{"compound": "NbMoO4", "space_group": "I-4m2", "system": "neutral Nb-on-Mo antisite, 30-atom cell", "method": "GGA-PBEsol", "density of states within about 0.4 eV of the Fermi level [states/eV per atom]": 0.222}
{"compound": "(110)-oriented SnCu₂Tl₂Se₄ surface", "space_group": "Fmm2", "system": "4.0 Å thick film", "method": "HSE", "computed smallest direct gap [eV]": 1.796}
{"compound": "(010)-oriented Sb₂Se₃ surface", "space_group": "P2₁/m", "system": "6.0 Å thick film", "method": "r²SCAN", "computed smallest direct gap [eV]": 1.357, "expt.": "bulk Sb2Se3 (Pnma): smallest direct gap 1.22 eV"}
{"compound": "Zn2SnSiN4", "space_group": "Pmn21", "system": "(010) surface, 11.2 Å film", "method": "r²SCAN+D3(BJ)-ATM", "surface energy [J/m2]": 1.38}
{"compound": "IrTi₂WO₈", "space_group": "Cmm2", "system": "neutral titanium vacancy defect (site 2 of 2), cell size N_atoms = 24", "method": "SCAN+rVV10", "density of states within about 0.4 eV of the Fermi level [states/eV per atom]": 0.345}
{"compound": "(110)-oriented Al₃CuNi₂ surface", "space_group": "P4/mmm", "system": "4.1 Å thick film", "method": "r²SCAN", "surface energy [J/m2]": 1.60}
{"compound": "CdHgSe2", "space_group": "I-42d", "system": "As substituting for Se, 1 in 16", "method": "r²SCAN", "substitution energy [eV]": 1.66}
{"compound": "(100)-oriented SnHg₂SiAs₄ surface", "space_group": "I-4", "system": "9.0 Å thick film", "method": "HSE", "computed band gap [eV]": 1.10}